Computed values

Calculations on In2Ti3TeO12 (space group P1) with DFT-r2SCAN yield a formation enthalpy of -2.4 eV per atom.
With DFT-r2SCAN, we obtain for hexagonal BaMo3Bi3 (space group P63/m) a formation enthalpy of -0.2 eV per atom.
With DFT-r2SCAN, we obtain for Li4MgO3 (space group C2221) a formation enthalpy of -2.1 eV per atom.
With r2SCAN+rVV10, we obtain for LaOsTcO6 (space group P312) a formation enthalpy of -2.1 eV per atom.
Calculations on Fe2OsSi (space group F-43m) with DFT-r2SCAN yield a formation enthalpy of -0.2 eV per atom.
Calculations on Fe8As (space group I4/mmm) with DFT-r2SCAN yield a formation enthalpy of 0.0 eV per atom.
Calculations on orthorhombic LaLuTe3 (space group Cmcm) with BEEF-vdW yield a formation enthalpy of -1.5 eV per atom.
With r2SCAN+U, we obtain for RbScO2 (space group R-3m) a formation enthalpy of -2.7 eV per atom.
Calculations on TlRh2SbO6 (space group C2/m) with r2SCAN+rVV10 yield a formation enthalpy of -1.1 eV per atom.
Calculations on monoclinic AgTiCl6 (space group P21) with r2SCAN+U yield a formation enthalpy of -1.2 eV per atom.
With DFT-r2SCAN, we obtain for cubic V6ReGe (space group Pm-3) a formation enthalpy of -0.3 eV per atom.
With r2SCAN+rVV10, we obtain for hexagonal Ta2CCl2 (space group P63/mmc) a formation enthalpy of -1.1 eV per atom.